Calculated properties

B2 potassium chloride (space group Pm-3m); r2SCAN+rVV10; E$_{f}$ -2.3 eV per atom [expt.: KCl (Fm-3m): formation enthalpy -436 kJ/mol (standard enthalpy)]
YAgS$_{2}$ (yttrium silver sulfide) (space group Pm); DFT (r2SCAN); E$_{f}$ -1.5 eV per atom
intermetallic LaAuSn (space group P6$_{3}$mc); r2SCAN+rVV10; density ρ 9.71 g/cm3; energy relative to competing phases -97 meV/atom; cohesive energy 4.80 eV per atom; density of states at the Fermi level 0.09 per eV per atom
Cs2Pt3Pb5 (space group R-3m), (0001) surface; DFT-PBE; surface energy γ 0.0 J m⁻²
Ca$_{2}$BiI (calcium bismuth iodide) (space group R-3m); hybrid DFT (HSE06); calculated band gap E$_{g}$ 1.6 eV
intermetallic Ba$_{2}$PtAu (space group Fm-3m); DFT (r2SCAN); calculated band gap E$_{g}$ 0.0 eV
AgSnF$_{7}$ (silver tin fluoride) (space group P-1); hybrid DFT (HSE06); calculated min. direct gap 3.06 eV
H$_{2}$N–Si–O–Si(NH)–NH$_{2}$ surface dimer; DFT-PBE; sum of the strain and steric energies 0.71 eV per dimer; E$_{ion}$ 4.07 eV
Fe$_{2}$AlB$_{2}$ (iron aluminum boride) (space group Cmmm), (111) surface; DFT (r2SCAN); r2SCAN E$_{ads}$(H$_{2}$, molecular) -0.51 eV
intermetallic Na$_{2}$Lu$_{6}$Pd$_{5}$Ag$_{2}$ (space group I4/mmm); r2SCAN+rVV10; magnetization M 0.0 Bohr magnetons per atom
Al$_{3}$Li alloyed with 3% Be occupying Al sites; DFT-PBE; anti-phase boundary (APB) energy on the primary slip plane 127 mJ/m²; cross-slip plane antiphase boundary energy 111 mJ/m²; solute-induced change in lattice parameter -0.521 %; energy change upon site exchange 0.28 eV
Pb$_{2}$Cd(PO$_{4}$)$_{2}$ (space group C2/c); r2SCAN+rVV10; conduction-band effective mass 1.79 m_0
Ge in Si(001) at −3% strain under Sb at Δμ = −0.31 eV; DFT (r2SCAN); surface free energy 0.686 J m⁻²; surface-clearing potential -0.983 eV; distance in chemical potential to a phase boundary 0.67 eV; seg. energy -0.0436 eV
LiCu$_{2}$VSe$_{4}$ (lithium copper vanadium selenide) (space group P-42m); r2SCAN+rVV10; cell volume per atom 23 Å³/atom
Cs$_{3}$Cu$_{4}$Se$_{4}$ (cesium copper selenide) (space group P2/m), (001) surface; DFT-PBE; work function 3.2 eV
intermetallic Th$_{3}$Ir (space group Pm-3m), (211) surface, alternative termination; DFT-PBE (remark: perhaps lowered by a distortion); surface energy γ 0.6 J m⁻²
LaAgSi (lanthanum silver silicide) (space group I4$_{1}$md); DFT-PBEsol; magnetization M 0.0 Bohr magnetons per atom
Nb$_{3}$SCl$_{7}$ (space group P3m1); r2SCAN+rVV10; magnetization M 0.0 Bohr magnetons per atom
Pd$_{5}$HgP (palladium mercury phosphide) (space group P4/mmm), (001) surface; RPBE; RPBE adsorption energy of H -0.29 eV; RPBE adsorption energy of S -0.75 eV; DFT-RPBE ΔΔE_ads(H − S) 0.46 eV
NaSb(BO$_{3}$)$_{2}$ (space group R-3); DFT (r2SCAN); density ρ 4.09 g/cm3; energy relative to competing phases -35 meV/atom; cohesive energy 5.48 eV per atom
Ru$_{2}$CrGe (ruthenium chromium germanide) (space group Fm-3m); DFT-PBEsol; cell volume per atom 13 Å³/atom
NdCuSi (space group I41md); DFT-PBEsol; density ρ 6.65 g/cm3; density of states at the Fermi level 0.85 per eV per atom
crystal of GaSb with zinc doping of 10^20.25 per cm³, thermally annealed at 450 °C following 700 °C growth at anion share 0.58 under hydrogen at 10^−1 bar; VASP (PBEsol with hybrid band edges); log10 of the hole concentration in cm⁻³ 20.25; solid solubility as log10(atoms/cm³) 20.36; chemical-potential supersaturation -0.0682 eV
MgIrGe (magnesium iridium germanide) (space group Pnma); DFT-PBEsol; cell volume per atom 16 Å³/atom
nickel antimony sulfide (NiSbS) (space group P2$_{1}$3); r2SCAN+rVV10; E$_{f}$ -0.4 eV per atom
Rh3Au/Ir(111) at +1.5% strain, 120 °C; VASP (RPBE); d-band center -1.61 eV; E$_{exch}$ with layer 2 (minimum) 0.23 eV; adsorption energy of CO -1.52 eV; ν(C–O) of atop CO 2031 cm⁻¹
HfAsS$_{4}$ (space group Pm); r2SCAN+rVV10; cell volume per atom 23 Å³/atom
CeBe2N2 (space group I4/mmm); DFT (r2SCAN); maximum magnetic moment on an individual atom 1.24 μ_B; spontaneous magnetization 0.00 T; magnitude of the spin polarisation of the Fermi-level density of states 0.0 %
gallium dichloride (GaCl$_{2}$) (space group Pnna); DFT (r2SCAN); magnetization M 0.0 Bohr magnetons per atom
potassium pentafluorotellurate (KTeF$_{5}$) (space group Pnma); DFT (r2SCAN); density ρ 3.70 g/cm3; cohesive energy 3.65 eV per atom [expt.: KTeF5 (Pbcm): density 3.57 g/cm³ (single crystal, X-ray density)]
Gd2Sb (space group I4/mmm); r2SCAN+rVV10; maximum magnetic moment on an individual atom 7.62 μ_B; spontaneous magnetization 2.17 T; magnitude of the spin polarisation of the Fermi-level density of states 9 %; FM stabilisation energy against the most favourable competing order 65 meV per magnetic atom
Pb$_{4}$Sc$_{16}$O$_{19}$F$_{18}$ (space group C2); HSE06+D3; magnetization M 0.0 Bohr magnetons per atom